bare W(110), reaction [C4H10O3P]H* + Hf(OtBu)4 → [C4H10O3P]Hf(OtBu)3* + tBuOH (Hf(OtBu)4 = tetrakis(tert-butoxo)hafnium) at a full inhibitor layer of butylphosphonic acid (bound by BuPO3H2 → PC4H10O3* + ½ H2; 5.4 per nm²), 1.48 nm² cell, gas at 10 Pa by transition-state theory on r²SCAN+rVV10 (remark: not checked against measurements; a lower path may exist; from a constrained structure, not a true saddle; with estimated vibrations) → Arrhenius parameter E_a for the rate constant from the adsorbed state at 250 °C 5.83 eV, lg(A/s⁻¹) for the forward reaction of the adsorbed reactant, T = 250 °C 9.7, log10 of the forward rate constant from the adsorbed state (s⁻¹) at 250 °C -46.4, log10 of the fraction of impinging molecules that react at 250 °C -59.9
amorphous Si3N4 with 4.3 NH2 and 4.3 NH per nm², reaction Mo(CO)6 → Mo(CO)5* + CO at a full inhibitor layer of butylamine (bound by BuNH2 → C4H11N*; 1.7 per nm²), less one molecule per cell,, 1.16 nm² cell, gas at 10 Pa by transition-state theory on optB88-vdW//r²SCAN+rVV10 (remark: not checked against measurements; its edge-sharing tetrahedra may be unusually reactive; one patch of a glass that a learned potential made; the slab has a lower form; with estimated vibrations) → Arrhenius parameter E_a for the rate constant from the adsorbed state at 250 °C 1.13 eV, log10 of the forward rate constant from the adsorbed state (s⁻¹) at 250 °C 1.3, lg(k_rev/s⁻¹), T = 250 °C 8.1, log10 of the fraction of impinging molecules that react at 250 °C -8.8
a-SiO2 (4.1 OH/nm²), reaction [C2H5O]* + MoOCl4 → Cl* + [C2H5O]MoOCl3 at a full inhibitor layer of ethanol (bound by EtOH + OH* → C2H5O* + H2O; 3.4 per nm²), 10 Pa gas pressure, 1.45 nm² cell by transition-state theory on r²SCAN+rVV10 (remark: not checked against measurements; an unconfirmed saddle; one patch of a glass that a learned potential made; the slab has a lower form; with estimated vibrations) → Arrhenius parameter E_a for the rate constant from the adsorbed state at 400 °C 1.01 eV, lg(A/s⁻¹) for the forward reaction of the adsorbed reactant, T = 400 °C 11.7, log10 of the forward rate constant from the adsorbed state (s⁻¹) at 400 °C 4.1, lg(k_rev/s⁻¹), T = 400 °C 5.7, log10 of the fraction of impinging molecules that react at 400 °C -8.7
bare TiN(100), reaction [C6H5N]H* + TiCl4 → [C6H5N]TiCl3* + HCl at a full inhibitor layer of aniline (bound by aniline → C6H6N* + ½ H2; 4.5 per nm²), less one molecule per cell,, 1.78 nm² cell, gas at 10 Pa by transition-state theory on rev-vdW-DF2//r²SCAN+rVV10 (remark: not checked against measurements; a lower path may exist; from a constrained structure, not a true saddle; the top may be a constrained point on the way into the layer; with estimated vibrations) → Arrhenius parameter E_a for the rate constant from the adsorbed state at 250 °C 2.50 eV, log10 of the forward rate constant from the adsorbed state (s⁻¹) at 250 °C -10.6, log10 of the fraction of impinging molecules that react at 250 °C -6.6
Ru (0001), bare, reaction [C2H3O2]* + Ru(PhEt)(Et-chd) → [C2H3O2]Ru(PhEt)* + Et-chd (Ru(PhEt)(Et-chd) = (1-ethyl-1,4-cyclohexadiene)(ethylbenzene)ruthenium) at a full inhibitor layer of acetic acid (bound by AcOH → C2H3O2* + ½ H2; 7.6 per nm²), less one molecule per cell,, 10 Pa gas pressure, 1.57 nm² cell by transition-state theory on r²SCAN+rVV10 (remark: not checked against measurements; from a constrained structure, not a true saddle; with estimated vibrations) → Arrhenius parameter E_a for the rate constant from the adsorbed state at 250 °C 2.23 eV, lg(A/s⁻¹) for the forward reaction of the adsorbed reactant, T = 250 °C 15.0, log10 of the forward rate constant from the adsorbed state (s⁻¹) at 250 °C -6.4, log10 of the fraction of impinging molecules that react at 250 °C -23.0
a-HfO2 (6.7 OH/nm²), reaction O-H* + InMe3 → O-InMe2* + CH4 (InMe3 = trimethylindium), 10 Pa gas pressure, 1.19 nm² cell by transition-state theory on rev-vdW-DF2//r²SCAN+rVV10 (remark: this method missed its lab check on sticking probabilities; one patch of a glass that a learned potential made) → Arrhenius parameter E_a for the rate constant from the adsorbed state at 250 °C 0.29 eV, log10 of the forward rate constant from the adsorbed state (s⁻¹) at 250 °C 9.7, lg(k_rev/s⁻¹), T = 250 °C 0.5, log10 of the fraction of impinging molecules that react at 250 °C -0.5
a-Al2O3 (7.2 OH/nm²), reaction [C6H4N3]* + Mo(CO)6 → [C6H4N3]Mo(CO)5* + CO at a full inhibitor layer of benzotriazole (bound by benzotriazole + OH* → C6H4N3* + H2O; 3.6 per nm²), 10 Pa gas pressure, 1.11 nm² cell by transition-state theory on r²SCAN+rVV10 (remark: not checked against measurements; one patch of a glass that a learned potential made; the slab has a lower form; with estimated vibrations) → Arrhenius parameter E_a for the rate constant from the adsorbed state at 250 °C 1.78 eV, lg(A/s⁻¹) for the forward reaction of the adsorbed reactant, T = 250 °C 12.3, log10 of the forward rate constant from the adsorbed state (s⁻¹) at 250 °C -4.9, lg(k_rev/s⁻¹), T = 250 °C 4.1, log10 of the fraction of impinging molecules that react at 250 °C -16.6